Computed values

formula & symmetry & system & functional & result & measured \\
\hline
zincblende GeSn & - & ε$_{biax}$ = +3% in the (001) plane, all other strains zero & DFT (PBEsol) & mean density of states in a window of roughly ±0.2 eV centred on E$_F$ 0.073 states/eV per atom; strain-induced change in total energy 16.86 meV atom⁻¹; avg. in-plane stress (+ = tension) 3.069 GPa & - \\
trigonal lanthanum lutetium yttrium oxide (LaLuY$_2$O$_6$) & P3m1, #156 & - & DFT (PBE) & a 3.711 Å; c 11.85 Å; ρ 6.905 g/cm³; mean nearest-neighbor separation 2.302 Å; smallest first-neighbour distance of yttrium 2.219 Å; distance from yttrium to the furthest atom in its first coordination sphere 2.596 Å & - \\
monoclinic Ge$_5$P$_8$Si & Pm, #6 & - & DFT-LDA & average volume per atom 21.6 A^3/atom & - \\
rhombohedral Br$_{12}$Cs$_4$GeSn & R-3m, #166 & - & HSE06@PBE & theoretical electronic band gap 2.02 eV & - \\
tetragonal copper mercury tin selenide (Cu$_2$HgSnSe$_4$) & I-4, #82 & (001) in-plane biaxial strain of -2% & DFT (r2SCAN) & theoretical electronic band gap 0.00 eV & unstrained Cu2HgSnSe4 (stannite, I-42m): band gap 0.17 eV (300 K, direct) \\
TiMo2Ni9 & R3m & +1% uniaxial strain along [0001] & DFT (PBEsol) & average volume per atom 11.5 A^3/atom & - \\
monoclinic As$_3$Ga$_2$In$_4$P$_3$ & Cm, #8 & uniaxial ε_[001] = +2%, ε$_⊥$ = 0 & PET-OMat-S (machine-learned potential) & strain-induced change in total energy 2.787 meV atom⁻¹; σ$_{uniaxial}$ (tensile > 0) 1.685 GPa & - \\
MnP-type NiSi & Pnma, #62 & (001) in-plane biaxial strain of -1.5% & LAK & mean density of states in a window of roughly ±0.2 eV centred on E$_F$ 0.254 states/eV per atom & - \\